According to derived from a calculation of effective masses (r²SCAN on HSE06+D3's structure, without spin-orbit coupling), SnS (space group Pnma) has a ⟨m_h*⟩ parallel to the layers (r²SCAN) of 0.22 m₀. At the derived from a calculation of effective masses (r²SCAN on HSE06+D3's structure, without spin-orbit coupling) level, LuSeBr (space group Pmmn) shows a ⟨m_h*⟩ parallel to the layers (r²SCAN) of 0.46 m₀.